Computed values

Calculations on Zn on Ge's site in rutile GeO2 [P42/mnm] (in its lowest form at each charge) with HSEsol (remark: not checked against measurements) yield a relaxation volume in charge state 0 of 7.7 Å³.
With r2SCAN+rVV10, we obtain for the reaction HF(g) → F(surface) + 1/2 H2(g) on half-monolayer (2×1)-O structure on Mo(110), with O in threefold-coordinated hollows, after adsorbing F at an areal density of 10.7 × 10¹⁴ cm⁻² (A = 1.12 nm² per surface cell) (remark: this method missed its lab check; a rebuilt layer, which a real surface needn't reach) an average reaction energy from zero to this coverage of -0.90 eV.
Calculations on an isolated pair of neutral B and Kr atoms (lowest electronic state found, relative to the separate atoms) with scalar-relativistic ωB97M-V (remark: not checked against measurements) yield an interatomic potential at 0.9 Å of 68.69 eV, an interatomic potential at 1 Å of 44.79 eV, an interatomic potential at 1.1 Å of 29.16 eV, an interatomic potential at 1.2 Å of 19.08 eV, an interatomic potential at 1.3 Å of 12.63 eV and an interatomic potential at 1.4 Å of 8.512 eV.
With r2SCAN+rVV10, we obtain for Mg-doped tetragonal (P42/nmc) Hf0.5Zr0.5O2 with Mg on 3.12% of cation sites and compensating vacancies on 1.56% of O sites (+1% biaxial strain relative to the polar phase's (001) plane, lowest-energy orientation for this phase, one Zr16Hf15MgO63 SQS cell) (remark: this method missed its lab check; the tetragonal cell is distorted, and is tetragonal only on average) a direction-averaged clamped-strain static permittivity of 41.0, a strain-clamped static relative permittivity normal to the film, fourfold axis perpendicular to the film normal of 52.1, a smallest principal static relative permittivity, strain-clamped of 19.3, an intermediate principal static dielectric constant (strain-clamped) of 48.0 and a largest eigenvalue of the static dielectric tensor at fixed strain of 55.6.
Calculations on wurtzite GaN with Ca on 16.7% of the cation sites and Zr on 16.7% of the cation sites (stress-free, one quasi-random Ga32Ca8Zr8N48 cell, lowest unconstrained path found for polarization reversal in 48 formula units) with DFT (PBEsol) (remark: not checked against measurements) yield a barrier height for polarization switching of 62.9 meV per formula unit.
Calculations on substitutional Nb on the Ga site (Nb_Ga) in cubic gallium arsenide with DD-RSH-CAM (remark: spin-orbit coupling matters here, and is left out; less sure for a partly filled d or f shell) yield a trap level Et − Ev (+/0) of 0.27 eV and a trap depth Ec − Et (+/0) of 1.30 eV.
With r2SCAN ΔSCF on r2SCAN+rVV10 geometries, we obtain for a surface Ru atom (bonded to 9 Ru, and to Ga of the adsorbate; level with the adsorbate-free surface's top heavy atom; one of 3 alike) beside reacted GaEt3 (split into C2H5Ga (on Ru) and 2 × C2H5 (on Ru)) on Ru(0001) (clean surface) (surface coverage 0.99 nm⁻²) (remark: its lab check passed, but had no case like this; other products may be lower) a Ru 3d5/2 BE (vs. EF, one-point calibration to experiment) of 279.61 eV, a Ru 3d5/2 binding energy shift relative to the substrate peak of -0.39 eV, an initial-state part of BE(Ru 3d5/2) − BE(substrate Ru 3d5/2) of -0.35 eV and a final-state component of the Ru 3d5/2 CLS (referenced to the substrate line) of -0.04 eV.
Calculations on the Ruddlesden–Popper (RP) compound Sr5Ti4O13 (stress-free, space group Ccc2, the ideal Ruddlesden-Popper cell's axes a ≤ b) with DFT (PBEsol) (remark: not checked against measurements) yield a mean bridging-anion bond angle between neighbouring octahedra of 175.0 degrees.
With DFT (r2SCAN), we obtain for Gd/Nb co-doped tetragonal HfO2 (P42/nmc) with 3.12% Gd and 3.12% Nb on the cation sites (relaxed lattice parameters and positions (zero stress), one Hf30GdNbO64 SQS, no configurational averaging) (remark: not checked against measurements) a tr(ε∞)/3 of 4.76.
With r2SCAN+rVV10, we obtain for (Al, Ta) co-doped monoclinic Hf0.5Zr0.5O2 (P21/c) with 3.12% Al and 3.12% Ta on the cation sites (relaxed lattice parameters and positions (zero stress), one Hf15Zr15AlTaO64 SQS, no configurational averaging) (remark: not checked against measurements) a pseudocubic short-axis length of 5.096 angstrom, an intermediate pseudo-cubic cell parameter of 5.178 angstrom and a longest cell edge in the pseudocubic setting of 5.278 angstrom.
With DFT (r2SCAN), we obtain for substitutional B on the C site complexed with the C self-interstitial (B_C–C_i) in 4H-silicon carbide [P6_3mc] (4H polytype, charge -1, Cs symmetry, local vibrational mode: the highest of 3 found about its light atoms, shared by the defect's C and B) a fraction of the mode's kinetic energy localized on the defect's B atom of 0.56, a fraction of the mode's kinetic energy localized on the defect's C atom of 0.41 and an angle of the mode eigenvector to the crystallographic c axis at the defect's boron atom of 24 degrees.
With DFT (PBEsol), we obtain for the band of the C-H stretch of CH2 bonded to C and N (the lower in wavenumber of 2 such; one mode per cell) at the reacting site after the step Si-H* + Hf(NEtMe)4 → Si-NEtMe* + HfH(NEtMe)3 on hydrogen-terminated silicon (100)-(2×1) with one hydrogen atom at each end of every dimer (A_cell = 1.2 nm²) (remark: the product may have lower forms) a mean bond distance of the stretching bonds of 1.115 angstrom.
With DFT (r2SCAN), we obtain for Na on Ta's site in amorphous Ta36Si14N50 (mean over sites) (remark: not checked against measurements; a learned potential made the glass; only 1 site gave a value) a formation energy of the substitutional atom, bulk Na and Ta references of 0.89 eV.
Calculations on polar orthorhombic (Pca21) Hf0.5Zr0.5O2 with Ca on 3.12% of the cation sites and compensating vacancies on 1.56% of the O sites ((111) film at 0% biaxial strain, one quasi-random Zr16Hf15CaO63 cell, uniform polarization reversal with oxygen crossing the cation planes, through Pbcm) with r2SCAN+rVV10 (remark: not checked against measurements) yield a barrier height for polarization switching of 151.6 meV per formula unit, a relative energy of the reversed state (initial state = 0, dopants not redistributed) of 0.8 meV per formula unit, a Ps along c (ΔP/2) of 66.0 μC/cm² and an OOP spontaneous polarization of 38.5 μC/cm².
With HSE06 on r2SCAN geometries, we obtain for the P63mc phase of GaN incorporating 2.7×10²¹ O atoms per cm³ in place of 6.25% of its N atoms (neutral dopants in a periodic supercell, undoped r2SCAN lattice parameters, without SOC) (remark: this method missed its lab check) a computed ΔEg (undoped host, same electron density, jellium background) of -0.260 eV, an absorption-edge blueshift for the pristine host with as many added electrons and a uniform compensating background of 2.071 eV, an electron effective mass from the plasma frequency (undoped host in jellium, same n) of 0.590 m_0 and a bare plasma energy of the jellium-doped host at the same electron density of 2.53 eV.
Calculations on the reaction PH2* → PH* + H* (decomposition of an adsorbed fragment; the group's H moves to a surface Si atom that is two bonds from its site, and its P atom bonds to a surface Ge atom that is two bonds from its site) at the two atoms of one dimer (Si-PH2 and Si-H) on otherwise clean Si(001)-2×1 with one Ge atom replacing the atom at the nearest equivalent top site not bonded to the site (lateral cell area of 2.36 nm²) with HSE06-D3(BJ)//r2SCAN+rVV10 (remark: not checked against measurements; a bare dimer is flat rather than buckled in some state; its electronic state is in doubt) yield a ΔrE of 0.06 eV.
Calculations on an isolated pair of neutral Nb and Ba atoms (lowest electronic state found, head-on collision, by centre-of-mass energy) with scalar-relativistic MP2 (remark: not checked against measurements) yield a r_min(E = 1 eV) of 2.081 angstrom, a r_min(E = 3 eV) of 1.966 angstrom, a r_min(E = 10 eV) of 1.768 angstrom, a r_min(E = 30 eV) of 1.537 angstrom, a r_min(E = 100 eV) of 1.250 angstrom and a r_min(E = 300 eV) of 0.977 angstrom.
Calculations on WP2 [C2/m] (r2SCAN structure, axes b < c < a) with LAK yield a resistivity scaling figure of merit ρλ (constant-λ approximation, from orientation-averaged σ) of 27.6 ×10⁻¹⁶ Ω m².
With r2SCAN ΔSCF on r2SCAN+rVV10 geometries, we obtain for an O atom (bonded to O, and to Si of the surface) of intact adsorbed O2 on clean β-Si3N4(0001) surface (surface coverage 0.67 nm⁻²) (remark: its lab check passed, but had no case like this; the surface is metastable, as it has a lower form; at best metastable, as a reacted form is lower; less sure, as electrons probably drifted into a level that the hole pulls down) an O 1s core ionization energy (relative to the vacuum level of the surface with no adsorbate, calibrated using one experimental peak) of 537.08 eV.
Calculations on orthorhombic Pca2_1 Hf0.5Zr0.5O2:Y (6.25% of cation sites) with compensating vacancies on 1.56% and additional uncompensated vacancies on 3.12% of the O sites (mechanically free, single SQS configuration Hf15Zr15Y2O61, uniform polarization flip, spacer layers turn polar and polar layers turn into spacers) with DFT (r2SCAN) (remark: not checked against measurements; an electronic state is unsure) yield a relative energy of the reversed state (initial state = 0, dopants not redistributed) of 19.1 meV per formula unit and a Ps along c (ΔP/2) of 42.9 μC/cm².
Calculations on C on O's site in monoclinic HfO2 [P21/c] (on the O site with 4 Hf neighbours at a mean 2.20 Å, net spin 1 μB at charge +1 and 0 μB at charge 0, in a metastable form at charge +1) with DFT (r2SCAN) (remark: one charge is never the lowest (negative U); the spin is unsure; such values missed their lab check) yield an emission FWHM at 0 K for electron capture in charge state +1 of 0.51 eV.
Calculations on the surface reaction CH3CH2CH3* → CH3CHCH3* + H* on the Al-terminated γ-TiAl(110) surface with RPBE//rev-vdW-DF2 (remark: the reactant is unbound in this method, so this means little) yield an ETS − EIS, with the adsorbed reactant as initial state of 1.84 eV.
With DFT (r2SCAN), we obtain for an In atom (bonded to 5 O; to 6 O without the defect; 2.56 Å from the defect) at interstitial H (charge +1; as a hydroxyl; nearest metals Ga at 2.4 Å, In at 2.6 Å, In at 2.6 Å, In at 2.9 Å and Ga at 3.2 Å) in amorphous 4:1:1 indium-gallium-zinc oxide (remark: not checked against measurements; a learned potential made the glass; without the cell's charged background, about 0.2 eV higher per unit of positive charge; with the core hole its sign may differ) an initial-state indium 1s core-electron binding energy minus its mean value in the film without defects of 0.45 eV and a ΔEB(In 1s, initial state) with respect to the same site in the defect-free cell of 0.22 eV.
Calculations on Bi-doped 3C-SiC (F-43m) with 6.25% of the C sites substituted (3.0×10²¹ cm⁻³) (neutral dopants in a periodic supercell, undoped r2SCAN lattice parameters, without SOC) with TASK on r2SCAN geometries (remark: the same calculation in HSE06 missed its lab check) yield an optical effective mass m*_opt from rigidly filling the undoped host's conduction band with as many electrons of 0.385 m_0 and an unscreened plasma frequency ħω_p (rigid-band model of the undoped host, same electron density) of 3.29 eV.